Simulation summary

At the PBEsol ΔSCF on HSE06 geometries level, a Ge atom (bonded to 4 Si at 2.38 to 2.40 Å; 3.9 Å from the defect's centre; 0.7 Å into the Si0.5Ge0.5 from the interface) at a Si vacancy (charge 0; 2.0 Å into the Si from the interface) in a stack of pseudomorphic Si0.5Ge0.5/Si(001) (remark: atoms' shifts narrowly missed their lab check; one small model of the interface) shows a Ge 2p XPS chemical shift relative to the average binding energy inside defect-free Si0.5Ge0.5 of -0.11 eV, a Ge 2p ΔBE (initial-state part, ref. mean BE inside Si0.5Ge0.5 without the defect) of -0.08 eV and a final-state contribution to the Ge 2p binding-energy shift relative to the mean line inside defect-free Si0.5Ge0.5 of -0.03 eV.
At the r²SCAN ΔSCF level, the complex formed by gallium-site germanium and gallium-site zinc in β-Ga2O3 (charge 0, on the Ga site with 4 O at 1.84 to 1.87 Å, atom: Ge with 4 O at 1.74 to 1.79 Å, part of the defect) (remark: such values missed their lab check) shows a ΔEB(Ge 2p) relative to Ge_Ga (q = +1) of -0.52 eV, an initial-state Ge 2p binding-energy shift with respect to the Ge_Ga defect with charge +1 of -0.52 eV and a final-state screening term in ΔEB(Ge 2p) relative to Ge_Ga(q = +1) of 0.00 eV.
According to r²SCAN ΔSCF on HSE06 geometries, a Ge atom (bonded to 1 H at 1.51 Å, 1 O at 1.78 Å and 2 Ge at 2.41 to 2.42 Å; bonded to the added H; 1.0 Å into the Ge from the interface) at interstitial H (charge -1; 0.1 Å into the amorphous GeO2 from the interface) in a stack of (001)Ge/GeO2 structure (remark: atoms' shifts narrowly missed their lab check; one small model of the interface; includes a wider rearrangement of the stack; atoms move off their sites) has a germanium 2p core-electron binding energy relative to its average inside the Ge with the defect absent of 0.07 eV.
According to PBEsol ΔSCF on HSE06 geometries, a Ge atom (bonded to 1 F at 1.82 Å and 3 Ge at 2.42 to 2.58 Å; bonded to the added F; 0.8 Å into the Ge from the interface) at a Ge dangling bond (backed by three Ge) with added F (charge 0; at the interface) in a stack of (001)Ge/HfO2 structure (remark: atoms' shifts narrowly missed their lab check; one small model of the interface) has a ΔBE (Ge 2p, same atom, with defect minus without) of 0.68 eV, a contribution of initial-state effects to the germanium 2p XPS shift compared with the same atom without the defect of 0.54 eV and a Ge 2p ΔBE, final-state part (with defect minus without, same atom) of 0.14 eV.
At the HSE06 ΔSCF on r²SCAN geometries level, the complex formed by a substitutional indium impurity and interstitial fluorine in Ge (at the measured lattice, charge 0, atom: Ge with 1 F at 1.85 Å and 3 Ge at 2.42 to 2.43 Å, 1.8 Å from the defect) (remark: such values missed their lab check; one k-point can split like atoms by about 0.3 eV) shows a Ge 2p BE shift vs. pristine crystal of 0.71 eV.
According to HSE06 ΔSCF on r²SCAN geometries, the complex formed by interstitial hydrogen and interstitial hydrogen in quartz-type GeO2 (charge 0, atom: Ge with 4 O at 1.74 to 1.75 Å, 3.4 Å from the defect) (remark: such values missed their lab check) has a Ge 2p BE shift vs. pristine crystal of -0.04 eV.
According to r²SCAN ΔSCF on HSE06 geometries, a Ge atom (bonded to 3 Si at 2.41 to 2.44 Å; 2.0 Å from the defect's centre; 7.5 Å into the Si0.75Ge0.25 from the Si0.75Ge0.25/SiO2 interface at the channel's lower face) at a Si vacancy (charge -2; 7.3 Å into the Si0.75Ge0.25 from the Si0.75Ge0.25/SiO2 interface at the channel's upper face) in a stack of HfO2/SiO2 on Si0.75Ge0.25(001) pseudomorphically strained to Si (remark: atoms' shifts narrowly missed their lab check; one small model of the interface; the alloy is an ordered stand-in; an unsure alignment; not converged with the cell's size) has a Ge 2p XPS chemical shift relative to the average binding energy inside defect-free Si0.75Ge0.25 of -1.33 eV.
According to r²SCAN ΔSCF, the complex formed by silicon-site germanium and carbon-site nitrogen in 4H-SiC (4H polytype, charge +1, on the Si site with 4 C at 1.89 to 1.90 Å and the C site with 4 Si at 1.88 to 1.90 Å, atom: Ge with 3 C at 1.93 Å and 1 N at 2.03 Å, part of the defect) (remark: such values missed their lab check) has a ΔEB(Ge 2p) relative to Ge_Si (q = 0) of 1.01 eV, an initial-state Ge 2p binding-energy shift with respect to the Ge_Si defect with charge 0 of 0.96 eV and a final-state screening term in ΔEB(Ge 2p) relative to Ge_Si(q = 0) of 0.05 eV.
At the PBEsol ΔSCF on HSE06 geometries level, a Ge atom (bonded to 4 Si at 2.41 to 2.70 Å; 2.1 Å from the defect's centre; 7.4 Å into the Si0.75Ge0.25 from the interface) at a Ge vacancy (charge -2; 6.3 Å into the Si0.75Ge0.25 from the interface) in a stack of SiO2 on Si0.75Ge0.25(001) pseudomorphic to Si (remark: atoms' shifts narrowly missed their lab check; one small model of the interface; the alloy is an ordered stand-in) shows a Ge 2p XPS chemical shift relative to the average binding energy inside defect-free Si0.75Ge0.25 of -0.95 eV, a Ge 2p ΔBE (initial-state part, ref. mean BE inside Si0.75Ge0.25 without the defect) of -0.87 eV and a final-state contribution to the Ge 2p binding-energy shift relative to the mean line inside defect-free Si0.75Ge0.25 of -0.08 eV.
At the HSE06 ΔSCF level, a Ge atom (bonded to 1 Si at 2.40 Å and 2 Ge at 2.52 to 2.54 Å; 0.0 Å from the defect's centre; 0.3 Å into the Si0.25Ge0.75 from the interface) at a Ge dangling bond (backed by two Ge and one Si) (charge -1; 0.3 Å into the Si0.25Ge0.75 from the interface) in a stack of SiO2 on relaxed Si0.25Ge0.75(001) (remark: atoms' shifts narrowly missed their lab check; one small model of the interface; the alloy is an ordered stand-in) shows a ΔBE (Ge 2p, same atom, with defect minus without) of -1.41 eV.
According to PBEsol ΔSCF on r²SCAN geometries, the complex formed by gallium-site germanium and gallium-site zinc in GaN (charge 0, atom: Ge with 4 N at 1.85 to 1.89 Å, part of the defect) (remark: such values missed their lab check) has a ΔEB(Ge 2p) relative to Ge_Ga (q = +1) of -0.49 eV.